intermediate in the gas-phase ligand-exchange reaction B(CH2CH3)(CH3)2 + Zn(C2H5)2 → B(CH2CH3)2(CH3) + Zn(C2H5)(CH3), singlet, with both the old and the new bonds
functional: ωB97X-D3(BJ)
order of the additional carbon-zinc bond between the two reacting species from Mayer analysis: 0.19
Hirshfeld fragment charge (first reactant): -0.25 e